According to optB86b-vdW, the (100) tetragonal CsO₂ surface (8.9 Å slab) has a mean density of states in a window of roughly ±0.2 eV centred on EF of 2.156 states/eV per atom.

According to r2SCAN, the Inᵢ⁰ defect in Ga₃InSb₄ (space group P-43m) (32-atom host supercell) has a maximum change in position of a host atom of 2.652 Å.

At the PBEsol level, the (010) surface of LaAu (space group Cmcm) (17.0 Å film) shows a surface energy γ of 0.81 J m⁻².

According to HSE06@PBE, ZrHfSr₂O₆ (space group I4/m) has a calculated band-gap energy of 5.67 eV.